Simulation summary

Q: What does r2SCAN+rVV10 give for ZnCr₂Te₄ (Fd-3m, no. 227) (remark: may be too low, without LO-TO splitting)?
A: The highest phonon frequency ω_max is 263 1/cm.

Task: estimate the r²SCAN result for BaSrLaBiO6 (Pc) (at 300 K).
Answer: median MFP of heat-carrying phonons 18 nm, median heat-carrier speed 2.4 km/s and median τ of heat-carrying phonons 6.4 ps

Q: What does HSE give for BaVO₂(PO₄) (P2₁/c, no. 14)?
A: The high-frequency relative permittivity is 3.26, the refr. index is 1.81, the birefringence magnitude is 0.090, the below-bandgap Fresnel reflectance is 0.082 and the electronic polarizability volume is 12.7 Å³ per formula unit.

Q: What does r2SCAN+rVV10 give for ordered Mg₀.₂Cd₀.₈Te (I-4m2, no. 119)?
A: The calculated smallest direct band-gap energy E_g,dir is 1.47 eV and the calculated SOC-corrected band gap is 1.22 eV.